When Vac$_{\mathrm{O}}$ in o-HfO$_2$ (Pca2$_1$) (charge -1, spin 1/2, on the O site with 4 Hf at a mean 2.18 Å, about C1 symmetry, nucleus: Hf with 6 O at 2.10 to 2.22 Å, 3.31 Å from the atom with the most spin) is calculated with r²SCAN on HSE06 geometries (remark: the electron may be partly the host's own), the net spin on the atom (in its Voronoi cell) is 0.167 electrons.

When Cp adsorbed on Si-terminated C54-TiSi2(111) is calculated with optB88-vdW//rev-vdW-DF2 (remark: the same calculation in rev-vdW-DF2 missed its lab check; the surface itself rearranges), the formation energy (against CH4(g) and H2(g)) is 5.14 eV.

We ran RPBE//r²SCAN+rVV10 on the reaction PH2C(CH3)3(g) → PHC(CH3)3* + H* (dissociative adsorption) at two bonded surface atoms (bare Si and bare Si) on otherwise hydrogen-covered silicon (110) surface (1.25 nm² supercell) (remark: r2SCAN+rVV10 missed its lab check on barriers) and found that its activation barrier (from the adsorbed state) is 0.61 eV, its transition-state energy (relative to the separated reactants) is 0.09 eV and its reverse barrier is 1.25 eV.

When the reaction O-Sn(NMe2)3* + H → O-Sn(NMe2)2* + HNMe2 (ligand's removal by a hydrogen atom; following O-H* + Sn(NMe2)4 → O-Sn(NMe2)3* + HNMe2; the grafted Sn is bonded to one O of the surface) on α-cristobalite SiO$_2$(101) with 4.9 single Si-OH groups per nm² (1.63 nm² supercell) is calculated with r²SCAN+rVV10 (remark: not checked against measurements; a barrierless path may exist; a lower path may exist; the surface has already gained unpaired spins), the activation barrier (from the adsorbed state) is 0.93 eV and the overall barrier (largest rise from any state to a later one, desorption included) is 0.93 eV.

We ran DFT (PBEsol) on substitutional Si on the Ru site in the Ru(0001)/amorphous SiO$_2$/Ru(0001) stack with 1.1 extra O atoms per nm² (topmost electrode plane facing the oxide at interface 1, 1 O + 9 Ru ligands, N$_s$ = 10.5×10¹³ cm⁻²) (remark: one site in one model) and found that its Bader charge of the Si atom is 0.35 e.

We ran r2SCAN meta-GGA on the polar Pca2₁ phase of ZrO$_2$ with 6.25 cat.% Sr and compensating vacancies on 3.12% of O sites ((111) thin film under 0% biaxial strain, one quasirandom Zr$_{30}$Sr$_2$O$_{62}$ supercell) (remark: not checked against measurements) and found that its lattice constant a is 5.307 Å, its lattice constant b is 5.079 Å and its lattice constant c is 5.150 Å.

When an O atom (bonded to 1 Al at 1.75 Å and 2 Mo at 2.01 to 2.20 Å; 1.7 Å into the amorphous Al2O3 from the electrode's outer plane) in a stack of amorphous Al2O3 between Mo(110) electrodes with 6.2 more O per nm² is calculated with LAK ΔSCF on r²SCAN geometries (remark: atoms' shifts narrowly missed their lab check; one small model of the interface; the stack has a lower, rebuilt form; the oxide's binding energies are probably too high), the core-level O 1s binding energy (from the Fermi level, calibrated to one measured line) is 530.02 eV.

When the ligand dissociation step Rh(acac)2* → Rh(acac)* + acac* over Rh(211) (acac: acetylacetonate) is calculated with optB88-vdW//rev-vdW-DF2 (remark: this method puts whole depositions too far uphill), the reaction energy (each species adsorbed separately) is -0.39 eV.

We ran r2SCAN meta-GGA on an In atom (bonded to 5 O; 3.22 Å from the defect) at an O vacancy (charge 0; the missing O was bonded to 2 In and 1 Ga; nearest metals Ga at 1.8 Å, In at 2.1 Å, In at 2.6 Å, In at 3.1 Å and In at 3.2 Å) in a-InGaZnO (In:Ga:Zn = 10:1:1) (remark: not checked against measurements; a learned potential made the glass; it may ionize in a larger cell; with the core hole its sign may differ) and found that its initial-state In 1s binding-energy shift (relative to its element's mean in the defect-free film) is 0.15 eV and its initial-state In 1s binding-energy shift (relative to the same atom without the defect) is 0.05 eV.

When C$_{\mathrm{N}}$–O$_{\mathrm{i}}$ in beta-Si$_3$N$_4$ (P6$_3$/m) (charge +2, spin 1/2, on the N site with 3 Si at a mean 1.73 Å, about C1 symmetry, nucleus: C with 1 O at 1.38 Å, 1 N at 1.46 Å and 1 Si at 1.85 Å, part of the defect and with the most spin) is calculated with r²SCAN on HSE06 geometries (remark: in a test radical the isotropic part was over 25% off the all-electron value), the isotropic ¹³C hyperfine coupling a is 182 MHz and the axial ¹³C hyperfine coupling b (A∥ = a + 2b) is 80.4 MHz.

We ran r²SCAN-D4//ωB97X-D3(BJ) on dissociative electron attachment to gas-phase IrO$_2$(OH) forming OH⁻ and IrO$_2$ (remark: not checked against measurements) and found that its thermochemical threshold energy at 0 K is 2.26 eV.

When one NO molecule in hydrogenated amorphous silicon carbide (SiC:H) with 42% H (modelled as Si40C44H60) is calculated with rev-vdW-DF2 on r²SCAN+rVV10 geometries (remark: not checked against measurements; the glass is a bond-switching model; the search can miss sites where the gas takes an electron or reacts), the solution energy at the lowest site (from the free gas, negative if bound, median over 5 cells) is -0.23 eV.

We ran r2SCAN meta-GGA on the 180° domain boundary on (21$\bar{3}$0) in wurtzite ZnO (stepped IDB* (a kink each 2½ cells), propagating through movement of those kinks, under +3% c-plane biaxial strain) (remark: not checked against measurements) and found that its wall energy is 150.1 mJ/m², its barrier for the whole wall to move one step is 54.4 mJ/m² and its change in polarization across the wall is 144.0 μC/cm².

We ran rev-vdW-DF2 on an ordered monolayer of the phosphonic acid C4H11O3P (R-PO(OH)2 → RPO3H* + ½ H2, R = butyl) on bare Mo(110) (4.77 molecules per nm², 1 per cell) (remark: this kind of calculation missed its lab check; such tilts were far too large) and found that its tilt of the tails from the surface normal is 41 degrees.

When an In atom (bonded to 5 O and 1 H; to 6 O without the defect; 2.18 Å from the defect) at an O vacancy holding two H (charge 0; as two H on metals; the missing O was bonded to 4 In; nearest metals In at 2.0 Å, In at 2.2 Å, In at 2.3 Å, In at 2.6 Å and In at 3.7 Å) in amorphous In2O3 is calculated with r2SCAN meta-GGA (remark: such values missed their lab check, which had only other elements; a learned potential made the glass), the quadrupole coupling C_Q of ¹¹⁵In is 199 MHz and the field-gradient asymmetry η is 0.48.

We ran r²SCAN-D4//PBE0-D3(BJ) on the gas-phase reaction TaCl4(NMe2) → TaCl3(NMe2) + Cl and found that its bond dissociation enthalpy at 298 K is 375.6 kJ/mol.

When a C atom (in C2H6N; bonded to 3 H and N; one of 2 alike) of the adsorbed product of the step SiMe3* → SiMe2* + Me* (earlier: SiMe3(NMe2) dissociates at its bond to NMe2) on adsorbate-free W (110) facet (adsorption density 0.88 nm⁻²) is calculated with r²SCAN ΔSCF on r²SCAN+rVV10 geometries (remark: not checked against measurements; the product may have lower forms), the core-level C 1s binding-energy shift (relative to C bonded to 3 H and N in gaseous SiMe3(NMe2), after adding the adsorbate-free surface's work function) is -0.89 eV, the initial-state part of the C 1s shift (relative to C bonded to 3 H and N in gaseous SiMe3(NMe2), after adding the adsorbate-free surface's work function) is 1.82 eV and the final-state (screening) part of the C 1s shift (relative to C bonded to 3 H and N in gaseous SiMe3(NMe2), after adding the adsorbate-free surface's work function) is -2.71 eV.

When a 5-layer stack of WSe2 in AbA BcB CbC BcB CaC stacking (stacking notation starts at the bottom, capitals mark anions) is calculated with DFT-LDA (remark: not checked against measurements), the mean electrostatic potential at layer 2's atoms minus layer 1's (from the bottom) is -50.7 mV, the mean electrostatic potential at layer 3's atoms minus layer 2's (from the bottom) is -1.5 mV, the mean electrostatic potential at layer 4's atoms minus layer 3's (from the bottom) is -1.0 mV and the mean electrostatic potential at layer 5's atoms minus layer 4's (from the bottom) is -76.6 mV.

When LiMgAuSn (F$\bar{4}$3m) (DFT-r2SCAN optimised crystal structure) is calculated with DFT (PBEsol) (remark: the lattice has imaginary phonons at 295 K in one or more functionals), the mean Fermi velocity is 9.54 ×10⁵ m/s.

When the isolated neutral Fe–Ba diatomic system (zero of energy at infinitely separated atoms, lowest electronic state obtained) is calculated with scalar-relativistic Hartree-Fock (remark: not checked against measurements), the interaction energy (1.3 Å apart) is 45.24 eV, the interaction energy (1.4 Å apart) is 31.11 eV, the interaction energy (1.5 Å apart) is 22.15 eV, the interaction energy (1.6 Å apart) is 16.45 eV, the interaction energy (1.8 Å apart) is 9.687 eV and the interaction energy (2 Å apart) is 6.088 eV.

When the reaction Ru(dmbd)(CO)3 → Ru(dmbd)(CO)2* + CO* (Ru(dmbd)(CO)3 = tricarbonyl(2,3-dimethylbutadiene)ruthenium) at a full inhibitor layer of pyridine (bound by pyridine → pyridine*; 2.5 per nm²) on bare (0001) face of ruthenium (A = 1.57 nm², P = 10 Pa) is calculated with transition-state theory on optB88-vdW//r²SCAN+rVV10 (remark: not checked against measurements; from a constrained structure, not a true saddle; other bonds change too; the inhibitors move aside, over an unknown barrier; the rate leaves out the wait in a deeper state, so may be far too fast; the top may be a constrained point on the way into the layer; with estimated vibrations), the log10 of the rate constant of the reaction from the adsorbed state in s⁻¹ (250 °C) is -2.0.

We ran DFT-LDA on zinc blende GaN with Mg on 16.7% of the cation sites and Si on 16.7% of the cation sites (stress-free, one quasi-random Ga32Mg8Si8N48 cell) (remark: not checked against measurements) and found that its lattice constant a is 4.431 Å.

We ran DD-r²SCAN on C$_{\mathrm{N}}$–Si$_{\mathrm{Al}}$ in w-AlN (ground-state structure at each charge state q) (remark: not checked against measurements) and found that its transition level above valence band (+1/0) is 1.48 eV, its pressure coefficient of the transition level's height above the valence band (+1/0) is -2 meV/GPa and its pressure coefficient of the transition level's depth below the conduction band (+1/0) is 46 meV/GPa.

We ran a collision-limit estimate on ωB97M-V//PBE0-D3(BJ) on the gas-phase reaction Ti(hmds)(OMe)3 → Ti(OMe)3 + hmds (hmds: bis(trimethylsilyl)amido) (remark: not checked against measurements; unsure, as CCSD(T) disagrees) and found that its log10 of an upper bound on the high-pressure rate constant in s⁻¹ (200 °C) is -16.8, its log10 of an upper bound on the high-pressure rate constant in s⁻¹ (300 °C) is -9.8 and its log10 of an upper bound on the high-pressure rate constant in s⁻¹ (400 °C) is -5.0.

We ran transition-state theory on r²SCAN+rVV10 on bis(ethylcyclopentadienyl)ruthenium adsorbed on a full inhibitor layer of ethanethiol (bound by EtSH → C2H5S* + ½ H2; 6.1 per nm²) on bare (111) face of copper (A = 1.48 nm², P = 10 Pa) (remark: not checked against measurements; with estimated vibrations) and found that its log10 of the equilibrium fractional coverage by the intact molecule, ignoring reactions (250 °C) is -10.5.

When the gas-phase dissociation TiCp(NH2) → Ti(NH2) + Cp is calculated with ωB97M-V//ωB97X-D3(BJ) (remark: not checked against measurements), the bond dissociation energy at 0 K is 4.39 eV.

When the isolated neutral Tl–Pb diatomic system (vs. E$_{cm}$, classical scattering on the repulsive part of V(r), lowest state found) is calculated with scalar-relativistic ωB97M-V (remark: not checked against measurements), the momentum-transfer cross section (at 100 eV) is 6.33 Å², the momentum-transfer cross section (at 300 eV) is 4.26 Å², the momentum-transfer cross section (at 1000 eV) is 2.52 Å² and the momentum-transfer cross section (at 3000 eV) is 1.45 Å².

When the gas-phase dissociative ionization e⁻ + InMe(NMe3) → InMe⁺ + NMe3 + 2 e⁻ is calculated with CCSD(T)//ωB97X-D3(BJ) (remark: not checked against measurements), the thermochemical threshold energy at 0 K is 7.93 eV.

We ran r2SCAN meta-GGA on slip by 1/6[11-2] on (111) in BN (F-43m) (in the glide set, under 3% compressive strain along the plane's normal, counting the work against that constant stress) (remark: not checked against measurements) and found that its unstable stacking fault energy (relaxed only along the normal) is 3812 mJ/m², its fraction of the slip at the energy's maximum (relaxed only along the normal) is 0.5, its greatest restoring stress (relaxed only along the normal) is 83.39 GPa and its fault energy after the whole slip (relaxed only along the normal) is 341 mJ/m².

When the gas-phase ion-pair formation e⁻ + AlMe3(OMe2) → AlMe2(OMe2)⁺ + CH3⁻ + e⁻ is calculated with B2GP-PLYP-D3(BJ)//ωB97X-D3(BJ) (remark: not checked against measurements), the thermochemical threshold energy at 0 K is 8.27 eV.

We ran optB88-vdW//PBE0-D3(BJ) on the gas-phase reaction CH3N(CH3)CH2CHNCH3 → HN(CH3)2 + CH2CHNCH2 (remark: not checked against measurements) and found that its reaction enthalpy at 298 K is 74.9 kJ/mol.

We ran B2GP-PLYP-D3(BJ)//ωB97X-D3(BJ) on the gas-phase dissociative ionization e⁻ + Ta(OMe)5 → Ta(OMe)4⁺ + OCH3 + 2 e⁻ (remark: not checked against measurements) and found that its thermochemical threshold energy at 0 K is 8.87 eV.